## Hf(NEtMe)4 adsorbed on a free monolayer of MoS2, molecular adsorption, coverage 0.72 nm⁻²
r2SCAN+rVV10 results
shortest non-bonded adsorbate H to surface S distance: 2.73 angstrom
largest change in Hf-N bond length on adsorption: 0.018 angstrom
largest change in C-H bond length on adsorption: 0.010 angstrom

## Hf(NMe2)4 adsorbed on a free monolayer of WS2, molecular adsorption, coverage 0.72 nm⁻²
r2SCAN+rVV10 results
shortest non-bonded adsorbate H to surface S distance: 2.85 angstrom
largest change in Hf-N bond length on adsorption: 0.012 angstrom